DFT results

According to r2SCAN+rVV10, Li₃Se₄ (P1, #1) has a shear modulus of 10 GPa and a Young's modulus of 27 GPa.
According to r2SCAN meta-GGA, AlCo₂B₂ (Cmmm, #65) has a net magnetic moment of 0.00 μB per atom.
According to HSE06 hybrid DFT, Si₂O₃Br₂ (I2₁3, #199) has a theoretical band gap of 6.02 eV.
At the r2SCAN meta-GGA level, pyrochlore Y2Ge2O7 (Fd-3m) shows a bulk modulus of 216 GPa.
At the r2SCAN+U level, GeWO₄ (Cmmm, #65) shows a shear modulus of 110 GPa and a Young's modulus of 291 GPa.
According to r2SCAN+rVV10, TeSeO₄ (Pbam, #55) has a formation energy of -0.94 eV per atom.
According to r2SCAN meta-GGA, the (100) facet of Si₅As₂ (Cmcm, #63) has a surface energy of 0.90 J/m².
According to r2SCAN meta-GGA, VTiC₂ (R3̄m, #166) (spin-orbit: if heavy) has a phonon-limited resistivity at 300 K along the best direction in r2SCAN, with any correction for spin-orbit coupling of 25.00 μΩ cm, a ratio of the highest to the lowest resistivity by direction in r2SCAN, with any correction for spin-orbit coupling of 1.17, a phonon-limited resistivity at 77 K by Ziman's formula in r2SCAN, with any correction for spin-orbit coupling of 1.88 μΩ cm, a rise of the phonon-limited resistivity with temperature at 300 K of 0.464 % per K, a Drude lifetime of the electrons at 300 K in r2SCAN, with any correction for spin-orbit coupling of 7.5 fs and a plasma energy in r2SCAN, with any correction for spin-orbit coupling of 4.84 eV.
At the r2SCAN meta-GGA level, PuO₃ (plutonium(VI) oxide) (C2/c, #15) shows a largest atomic moment of 1.79 μB, a magnetisation of 0.35 T and a lead of parallel spins over the best other order of 13 meV per magnetic atom.
According to r2SCANh, InO (indium(II) oxide) (I4/mmm, #139) has an electronic permittivity of 4.83, a lowest optical vibration at Γ of 139 cm⁻¹ and a highest vibration at Γ, with the longitudinal shift of 539 cm⁻¹.
At the r2SCAN meta-GGA level, the (10-12) surface of Sc2H2S (P63/mmc) shows a surface energy of 1.37 J/m².
At the DD-r2SCANH with spin-orbit coupling level, CsSbS₂ (C2/c, #15) shows an excess of the least direct gap over the band gap by DD-r2SCANH of 0.00 eV.